{"formula": "Pb4SnTe5", "sg": "R-3m", "case": "(11-20) facet, 9.1 Å film", "xc": "vdW-DF-C09", "CBM depth below vacuum [eV]": 3.88}
{"formula": "wurtzite SiGe", "sg": "P63mc", "case": "(10-10) surface, 16.9 Å film, hydrogen-capped", "xc": "HSE06@PBE", "CBM depth below vacuum [eV]": 3.37}
{"formula": "ordered GaP0.5Sb0.5", "sg": "Pmn21", "case": "(110) facet, 10.7 Å film", "xc": "DFT-PBE", "CBM depth below vacuum [eV]": 3.94}
{"formula": "ordered Hf0.5Ti0.5O2", "sg": "I-4m2", "case": "(100) facet, 5.9 Å film", "xc": "LDA+U", "CBM depth below vacuum [eV]": 3.99}
{"formula": "1T-tin diselenide", "sg": "P-3m1", "case": "free-standing 2D crystal, 4 layers", "xc": "HSE06@PBE", "CBM depth below vacuum [eV]": 5.17, "lab value": "SnSe2 (P-3m1): electron affinity = 5.18 eV (n-type)"}
{"formula": "ordered Cd0.5Hg0.5Se", "sg": "P3m1", "case": "(11-20) facet, 4.3 Å film", "xc": "revPBE", "CBM depth below vacuum [eV]": 3.45}
{"formula": "lithium magnesium nitride (LiMgN)", "case": "film with its surfaces parallel to the (101) planes, about 12 Å thick", "xc": "rev-vdW-DF2", "CBM depth below vacuum [eV]": 2.27}
{"formula": "Pb2TeS", "sg": "P4/mmm", "case": "(110) surface, 9.4 Å film", "xc": "rev-vdW-DF2", "CBM depth below vacuum [eV]": 4.26}
{"formula": "Bi2Sb2SeTe5", "sg": "Cm", "case": "free-standing 2D crystal, 1 layer", "xc": "DFT (LDA)", "remark": "doubtful", "CBM depth below vacuum [eV]": 4.54}
{"formula": "zinc-blende BP", "sg": "F-43m", "case": "(110) surface, 9.6 Å film", "xc": "WC", "CBM depth below vacuum [eV]": 4.92}
{"formula": "germanium diselenide (GeSe2)", "sg": "Fdd2", "case": "(010) facet, 10.1 Å film", "xc": "DFT (r2SCAN)", "CBM depth below vacuum [eV]": 4.76}
{"formula": "β-yttrium disilicate", "sg": "C2/m", "case": "(110) facet, 5.4 Å film", "xc": "HSE06@PBE", "CBM depth below vacuum [eV]": 2.07}